Simulation summary

compound & space group & functional & formation enthalpy [eV atom⁻¹] \\
\hline
In$_4$SnBi & Pmma, no. 51 & r2SCAN & 0.01 \\
Ti$_8$Zn & I4/mmm, no. 139 & r2SCAN & -0.01 \\
AcAu3Si & I4mm & r2SCAN & -0.69 \\
SrMg$_2$Ag$_2$In & P$\bar{3}$m1, no. 164 & r2SCAN & -0.21 \\